Computed values

Sc₃MnAl₃Si₂(101̄0) surface in #189, 17.1 Å thin film
functional: PBEsol
remark: not the ground state
work function: 3.4 eV

LaPdBi₂(101) surface in #129, 8.4 Å thin film
functional: PBEsol
work function: 4.1 eV

La₄Au₂Ag₃(112̄0) surface in #164, 10.2 Å thin film
functional: MS-PBEl
work function: 2.9 eV

ScNiAl₄(110) surface in #11, 7.6 Å thin film
functional: r2SCAN+rVV10
work function: 4.1 eV

Rh₅Ni(110) surface in #123, 7.5 Å thin film
functional: r2SCAN
work function: 5.1 eV

ZrAuIn, thin film exposing the (101̄0) face, ~12 Å thick, indexed on the ordered crystal's axes, outermost Au replaced by Ag
functional: HSE06
work function: 3.9 eV

La₃Rh₂CuIn₃(101̄0) surface in #189, 6.5 Å thin film
functional: PBEsol
work function: 2.8 eV

W₃Mo₂(0001) surface in #166, 9.1 Å thin film
functional: MS-PBEl
work function: 4.0 eV

V2MoMn, (110) film, about 8 Å thick, with Fe for the outermost Mn
functional: r2SCAN
remark: doubtful
work function: 4.7 eV

Sr₂Au₃Al₆(101̄0) surface in #189, 20.6 Å thin film
functional: SG4
work function: 3.1 eV

AgInSn₃(110) surface in #12, 12.7 Å thin film
functional: OFR2
work function: 4.1 eV

TiMoC(110) surface in #109, 7.5 Å thin film
functional: PBEsol
work function: 3.6 eV

zirconium monochloride, neutral Zr-site vacancy in a sheet, 36-site supercell
functional: SOGGA
remark: doubtful
work function: 4.5 eV

HfTiMoNi(110) surface in #99, 9.0 Å thin film
functional: HISS+SOC
work function: 4.1 eV

Fe₁₀Si, thin film exposing the (100) face, approximately 10 Å thick, with Co on the outermost Fe sites
functional: optPBE-vdW
work function: 4.5 eV

Nb₄W₃, thin film exposing the (0001) face, approx. thickness: 13 Å, orientation: {111} (parent cubic basis), substitution: Cr for outermost W
functional: HSE06
work function: 4.2 eV